Computed values

According to DD-RSH-CAM, the Cu(Si) defect in 3C-CSi has a nearest-neighbour Cu–C distance, charge state +1 of 2.02 Å, a Cu off-site displacement, q = +1 of 0.02 Å, a nearest-neighbour Cu–C distance, charge state 0 of 2.02 Å, a Cu off-site displacement, q = 0 of 0.01 Å, a nearest-neighbour Cu–C distance, charge state -1 of 1.98 Å and a Cu off-site displacement, q = -1 of 0.11 Å.